DFT results

zincblende boron monophosphide [F-43m], (111)-plane biaxial strain: -1.2% | PET-MAD-S 1.6 (machine-learned potential) | ΔE vs. the undeformed cell 4.722 meV atom⁻¹ | average of the two in-plane principal stresses (tension taken as positive) -5.601 GPa
tetragonal strontium dicarbide [I4/mmm], +2.4% (110) biaxial strain, out-of-plane dimension fixed | vdW-DF-cx | ΔE vs. the undeformed cell 10.22 meV atom⁻¹ | average of the two in-plane principal stresses (tension taken as positive) 3.391 GPa
ScAl2N3 [I-4m2], +2% uniaxial strain along [001] | WC | ΔE vs. the undeformed cell 2.042 meV atom⁻¹ | stress along the uniaxial loading direction (positive for tension) 2.887 GPa
Sc2InAl2N5 [R-3m], (0001)-plane biaxial strain: -3.6% | PBEsol | ΔE vs. the undeformed cell 47.97 meV atom⁻¹ | average of the two in-plane principal stresses (tension taken as positive) -21.76 GPa
In4AlPAs4 [Imm2], +2% strain applied along the [100] axis | PBEsol | ΔE vs. the undeformed cell 2.586 meV atom⁻¹ | stress along the uniaxial loading direction (positive for tension) 1.556 GPa
CaAgSeCl [R-3m], +3% (0001) biaxial strain, out-of-plane dimension fixed | r2SCAN+D3(BJ) | ΔE vs. the undeformed cell 13.90 meV atom⁻¹ | average of the two in-plane principal stresses (tension taken as positive) 2.864 GPa
ordered Ga0.5Al0.5P [P-4m2], +1.5% strain applied along the [100] axis | GFN1-xTB (tight binding) | ΔE vs. the undeformed cell 1.516 meV atom⁻¹ | stress along the uniaxial loading direction (positive for tension) 1.468 GPa
In3GaAl2N6 [P3m1], (0001)-plane biaxial strain: +1.2% | optPBE-vdW | ΔE vs. the undeformed cell 3.335 meV atom⁻¹ | average of the two in-plane principal stresses (tension taken as positive) 3.350 GPa
Sc2FeRuIn2 [Amm2], +3.6% uniaxial strain along [100], other dimensions held | PBEsol | ΔE vs. the undeformed cell 14.63 meV atom⁻¹ | stress along the uniaxial loading direction (positive for tension) 7.213 GPa
zincblende magnesium selenide [F-43m], +2.4% (001) biaxial strain, out-of-plane dimension fixed | r2SCAN | ΔE vs. the undeformed cell 9.524 meV atom⁻¹ | average of the two in-plane principal stresses (tension taken as positive) 2.350 GPa
Ge2Si [I41/amd], (110)-plane biaxial strain: +1% | Tersoff (force field) | ΔE vs. the undeformed cell 2.044 meV atom⁻¹ | average of the two in-plane principal stresses (tension taken as positive) 1.493 GPa
SbNbO4 [Cmc21], (001)-plane biaxial strain: +0.8% | r2SCAN | ΔE vs. the undeformed cell 1.234 meV atom⁻¹ | average of the two in-plane principal stresses (tension taken as positive) 1.777 GPa
BeMg3SeTeS2 [Cm], +0.8% strain applied along the [010] axis | r2SCAN | ΔE vs. the undeformed cell 0.290 meV atom⁻¹ | stress along the uniaxial loading direction (positive for tension) 0.485 GPa
Sb2S2Se [R-3m], -2.25% (0001) biaxial strain, out-of-plane dimension fixed | LDA (remark: doubtful: it relaxed to a cell whose proportions differ from the given one's by over 8%) | ΔE vs. the undeformed cell 11.09 meV atom⁻¹ | average of the two in-plane principal stresses (tension taken as positive) -3.473 GPa
lithium niobite (LiNbO2), +2.4% (11-20) biaxial strain, out-of-plane dimension fixed | PET-OMat-S (machine-learned potential) | ΔE vs. the undeformed cell 10.90 meV atom⁻¹ | average of the two in-plane principal stresses (tension taken as positive) 7.169 GPa
thortveitite-type scandium digermanate, (100)-plane biaxial strain: +1.5% | MS1 | ΔE vs. the undeformed cell 3.531 meV atom⁻¹ | average of the two in-plane principal stresses (tension taken as positive) 3.539 GPa